- aqueous cleavage of the Si-Si bond of SiF3-SiH2CH3 (a cluster model of carbon-doped silicon) by water, 3 further explicit waters, in pure water, a second alternative to the lowest path found, associative path: PBE0-D3(BJ)/SMD//B3LYP-D4 (remark: this method missed its lab check; a structure keeps a stray imaginary mode) Gibbs energy barrier at 25 °C (largest rise from the reactants or any minimum reached first) 132.3 kJ/mol